We ran r²SCAN on TlCl in P-6m2 and found that its magnetic moment is 0.0 μB/atom.

We ran GGA-PBE on VOF$_2$ (vanadyl difluoride) in P3$_1$21, No. 152 and found that its calculated E$_g$ is 0.4 eV.